Simulation summary

* CoFe₃NbZr in R3m: r2SCAN V/N 14 A^3/atom
* CaB₂C₆ in Amm2: r2SCAN V/N 11 A^3/atom
* MoSc₂ in I4/mmm: r2SCAN V/N 21 A^3/atom
* NbGeSb in P4/nmm: PBEsol V/N 19 A^3/atom
* Al₂Ag₂Te₃S in C2: r2SCAN+rVV10 V/N 28 A^3/atom
* ScV3O9 in R32: r2SCAN V/N 17 A^3/atom
* ZrAg₂Br₆ in C2/m: r2SCAN+rVV10 V/N 30 A^3/atom
* YCCl in C2/m: r2SCAN+rVV10 V/N 20 A^3/atom